Simulation summary

1. Sc3GaO [P6_3/mmc, No. 194]: DFT (r2SCAN) DOS within ~0.2 eV of EF 1.003 states/eV per atom
2. La3ZnAl3Si2 [P-62m, No. 189], (10-10) surface plane, film 6.2 angstroms in thickness: DFT-PBEsol DOS within ~0.2 eV of EF 0.438 states/eV per atom
3. Cu3Ni3Sn2 [Pm, No. 6]: DFT-PBEsol DOS within ~0.4 eV of EF 0.507 states/eV per atom, mixing enthalpy with respect to Pmmn Cu3Sn and Pmmn Ni3Sn 1.961 meV atom⁻¹
4. TaVMoC2 [R3m, No. 160]: DFT (r2SCAN) mean atomic volume 11.4 Å³ per atom